Calculated properties

rev-vdW-DF2 predicts that an ordered monolayer of the phosphonic acid C10H6F17O3P (R-PO(OH)2 → RPO3H* + H*, R = 1H,1H,2H,2H-perfluorodecyl, H* on a surface anion) on clean Cu<sub>2</sub>O(111) surface (remark: not checked against measurements; a non-stoichiometric surface may be more stable; a small difference, which magnifies errors; at one density or more, a proton has passed between the heads, so the equation gives their average form; at one density or more, includes a rearrangement of the surface; at one density or more, protons moved, so the layer isn't quite the equation's product) has a reaction energy per added molecule (on going from 1.61 to 2.15 per nm², negative if favourable) of -3.3 eV.
optB88-vdW//r²SCAN+rVV10 gives the reaction [C4H7O2]* + HfCp(NMe2)3 → NMe2* + [C4H7O2]Hf(C5H5)(NMe2)2 (HfCp(NMe2)3 = (cyclopentadienyl)tris(dimethylamido)hafnium) at a full inhibitor layer of butanoic acid (bound by nPrCOOH + OH* → C4H7O2* + H2O; 3.4 per nm²) on OH-terminated amorphous SiO<sub>2</sub> (4.1 OH nm⁻²) (cell footprint 1.45 nm²) (remark: not checked against measurements; from a constrained structure, not a true saddle; one patch of a glass that a learned potential made; the slab has a lower form) a transition-state energy (relative to the separated reactants) of 0.89 eV and an activation barrier (from the adsorbed state) of 2.09 eV.